Computed values

We ran DFT-LDA on a sheet of ZnI2 (P42/nmc) (1 layer) and found that its ionization potential is 6.04 eV. We ran DFT (PBE) on the (010) surface of FeAsCl (Pmn21) (5.7 Å slab) (remark: doubtful) and found that its ionization potential is 4.73 eV. When the (110) surface of Pb4TeSSe2 (P4mm) (6.1 Å slab) is calculated with r2SCAN meta-GGA, the ionization potential is 4.41 eV. We ran r2SCAN meta-GGA on the (11-20) surface of Ge3C (P-6m2) (9.1 Å slab) and found that its ionization potential is 4.53 eV. We ran PBE+D3(BJ) on a sheet of CdSn5O6 (Pm) (1 layer) (remark: doubtful) and found that its ionization potential is 4.77 eV. As measured, PbS (Fm-3m) has an ionisation energy of 5 eV (photoemission threshold). We ran DFT-LDA on the (10-10) surface of PbS (P63mc) (14.2 Å slab) and found that its ionization potential is 5.09 eV. We ran PBE+D3(BJ) on a two-dimensional crystal of BiSbSe3 (R3m) (3-layer-thick film) (remark: doubtful) and found that its ionization potential is 5.24 eV. When a two-dimensional crystal of Sc2SeS2 is calculated with DFT (PBE) (remark: doubtful), the ionization potential is 6.58 eV. When a two-dimensional crystal of BiSc3Se2Te2S2 is calculated with PBEsol0 (remark: doubtful), the ionization potential is 6.75 eV. When the (001) surface of rutile MnF2 (P42/mnm) (5.0 Å film) is calculated with PBEsol+U (remark: not the ground state), the ionization potential is 5.46 eV. When the (100) surface of Sr2HfZrO6 (I4/m) (11.5 Å slab) is calculated with PW91, the ionization potential is 5.68 eV. We ran DFT (PBEsol) on the (010) surface of AgTlTe (Pnma) (9.7 Å slab) and found that its ionization potential is 4.46 eV.